First-principles data

C32H16O6 (space group P21/c, No. 14) / M06-SX / calculated band gap 1.8 eV